DFT results

## CeIr5 (P6/mmm)
r2SCAN results
DOS at the Fermi level: 1.10 per eV per atom

## Sc2Pd3Cu2 (C2/m)
r2SCAN results
DOS at the Fermi level: 0.46 per eV per atom

## YPd₆Cu₅ (Cmmm, No. 65)
r2SCAN results
DOS at the Fermi level: 0.24 per eV per atom

## FeAl₆Si₂ (P-62m, No. 189)
r2SCAN results
DOS at the Fermi level: 0.19 per eV per atom

## Ag3Au12Al (P4/mmm)
r2SCAN results
DOS at the Fermi level: 0.29 per eV per atom

## Ba₃Pt₂Zn₉ (Immm, No. 71)
r2SCAN results
DOS at the Fermi level: 0.51 per eV per atom

## Ag₆AlF₈ (P-3m1, No. 164)
r2SCAN results
DOS at the Fermi level: 0.093 per eV per atom

## Ca₂RuPtSn₄ (Amm2, No. 38)
r2SCAN results
DOS at the Fermi level: 0.36 per eV per atom